Computed values

SevenNet-l3i5+D3(BJ) (machine-learned potential) gives cubic C4H12Br4FeP (F-43m) a formation energy of -0.41 eV per atom. DFT-PBEsol gives CdMg2SSe2 (Imm2) a formation energy of -1.04 eV per atom. DFT-r2SCAN gives Hf2Co3NiSi4 (P-4m2) (remark: doubtful) a formation energy of -0.72 eV per atom. MACE-MPA-0 (machine-learned potential) gives CuGa2PS2 (I-4m2) a formation energy of -0.52 eV per atom. r2SCAN+SOC predicts that tetragonal intermetallic Pd2AgCu3 (I4/mmm) (56% unlike-species pairs, I4/mmm ordering) (remark: doubtful: it includes the strain energy of another functional's geometry) has a formation energy of -0.08 eV per atom. WC predicts that Zr2PdCu (P4/mmm) has a formation energy of -0.38 eV per atom. LAK gives Sn2Sb2Te5 (P-3m1) (remark: doubtful: it includes the strain energy of another functional's geometry) a formation energy of -0.07 eV per atom. rSCAN predicts that tetragonal PtGe4S3Te2 (I4mm) (remark: doubtful: it includes the strain energy of another functional's geometry) has a formation energy of 0.01 eV per atom.